DFT results

Within DFT-r2SCAN, monoclinic La4Ag2N (No. 11) is found to have a formation enthalpy of -0.55 eV per atom. Ta4SnC2As (P-6m2) was studied in DFT-r2SCAN, where its formation enthalpy equals -0.52 eV per atom. Within DFT-r2SCAN, rhombohedral Li4YPu3S8 (No. 166) is found to have a formation enthalpy of -1.96 eV per atom. Within r2SCAN+rVV10, KTmTe2 (R-3m) is found to have a formation enthalpy of -1.63 eV per atom.